Calculations on SiH4 adsorbed on amorphous Al2O3 with 7.2×10¹⁴ OH/cm² (surface cell area 1.11 nm²) with HSE06-D3(BJ)//r²SCAN+rVV10 (remark: not checked against measurements; includes a surface proton's move; one patch of a glass that a learned potential made; the slab has a lower form) yield an adsorption energy for molecular (undissociated) adsorption, negative if favorable of -0.53 eV.